Computed values

crystal	symmetry	system	theory	remark	surface energy [J/m²]
orthorhombic AuSn2Sb2(100) surface	Aea2	film thickness 9.9 Å	DFT-PBEsol	-	0.30
orthorhombic FePtNi2(110) surface	Pmmm	film thickness 8.5 Å	DFT (r2SCAN)	doubtful: it includes the strain energy of another functional's geometry	1.91
chalcopyrite copper gallium diselenide(110) surface	I-42d	film thickness 5.9 Å	DFT-PBEsol	-	0.40
hexagonal indium bismuthide (InBi)	P6_3/mmc	(10-10) surface, film thickness 14.4 Å	DFT-PBE	doubtful: it includes the strain energy of another functional's geometry	0.20
corundum-type titanium(III) oxide(0001) surface	R-3c	film thickness 4.6 Å	DFT-PBE	doubtful: it includes the strain energy of another functional's geometry	1.19
monoclinic Ti2CoPtSi2(010) surface	P2_1/m	film thickness 7.4 Å	MACE-MPA-0 (machine-learned potential)	-	2.42
monoclinic NbAsP(100) surface	C2/m	film thickness 16.1 Å	PET-OMat-S+D3(BJ) (machine-learned potential)	-	1.80
tetragonal Nb2CrFe(110) surface	P4/mmm	film thickness 8.6 Å	MACE-MPA-0 (machine-learned potential)	-	2.10